Simulation summary

crystal	system	functional	remark	result
an isolated pair of neutral Mo and Tl atoms	lowest electronic state found, relative to the separate atoms	scalar-relativistic MP2	not checked against measurements; lacks spin-orbit coupling, which matters here	E_int at R = 1.8 Å 11.33 eV; E_int at R = 2 Å 4.659 eV; E_int at R = 2.2 Å 1.552 eV; E_int at R = 2.4 Å 0.194 eV; E_int at R = 2.6 Å -0.571 eV
clean TiN(100)	reaction [C2H3O2]* + WCl5 → Cl* + [C2H3O2]WCl4* at a full inhibitor layer of acetic acid (bound by AcOH → C2H3O2* + ½ H2; 5.6 per nm²), surface cell area 1.78 nm², p = 10 Pa	transition-state theory on optB88-vdW//r²SCAN+rVV10	not checked against measurements; an unconfirmed saddle; each molecule is taken to wait as the bound ion; the adsorbed precursor is ionized, so this holds only at about one per cell; with estimated vibrations	Arrhenius activation energy for reaction from the adsorbed state (400 °C) 0.87 eV; log10(k/s⁻¹) from the adsorbed state at 400 °C 4.1; log10 of the site-normalised forward rate (s⁻¹) at 400 °C, reverse step neglected 0.1
a free-standing (111) film of 5 cation layers cut from non-polar orthorhombic (Pbcn) HfO2	indexed on a 4.9 × 5.7 × 5.2 Å cell, at +1.5% biaxial strain, bare	LDA on r²SCAN+rVV10 geometries	not checked against measurements	specific surface energy (mean of both faces, relative to the equally strained crystal) 1.56 J m-2; total energy minus that of the strain-free bulk P21/c structure 699.6 meV per cation; energy of the corresponding bulk at the same strain with respect to unstrained monoclinic (P21/c) bulk 217.5 meV per cation; vacuum-level difference ΔE_vac between the two sides (absolute value) 0.00 eV
amorphous InGaO_x (In/Ga = 3/1)	In atom (bonded to 6 O at 2.08 to 2.51 Å), defect-free, melt-quenched sample 4	r²SCAN	such values missed their lab check, which had only other elements; a learned potential made the glass	nuclear quadrupole interaction constant C_Q(¹¹⁵In) -148 MHz; quadrupolar asymmetry 0.16
amorphous GaZnO_x (Ga/Zn = 1/2)	O atom (bonded to 1 Ga and 3 Zn at 1.83 to 2.13 Å), defect-free, melt-quenched sample 2	LAK on r²SCAN geometries	such values missed their lab check; a learned potential made the glass	¹⁷O quadrupole coupling constant (C_Q) 3.53 MHz
Y,Si-codoped polar orthorhombic (Pca2_1) ZrO2 with Y on 12.5% and Si on 6.25% of the cation sites and compensating vacancies on 3.12% of the O sites	stress-free, one Zr26Y4Si2O62 SQS, most favourable unconstrained ferroelectric reversal path identified in a cell of 32 f.u.	LDA	not checked against measurements	ferroelectric switching barrier 69.5 meV per formula unit
O interstitial in amorphous Ga2O3	site relaxing to a peroxide at q = 0, d(O–Ga) = 1.93, 1.96 Å on the first O and 2.03, 2.12 Å on the second, EF = E_CBM, μ_O = ½E(O2)	HSE06 (relaxed in HSE06)	a learned potential made the glass; not checked against measurements, and a related check on crystals missed; one site in one model; a lower form of another sort isn't counted	formation energy at charge -1 0.04 eV
wurtzite AlN with Mg on 8.33% of the cation sites and Ta on 4.17% of the cation sites	stress-free, one quasi-random Al42Mg4Ta2N48 cell	r²SCAN	-	c-axis longitudinal speed of sound under open-circuit conditions 9.91 km/s